- ordered Hf₀.₂₅Zr₀.₇₅NiGe in #6: r²SCAN volume 15.4 Å³ per atom
- (101̄0) SnLiS₂ surface in #166, film thickness 4.3 Å: HSE06 (remark: doubtful: it includes the strain energy of another functional's geometry) surface energy 0.15 J/m²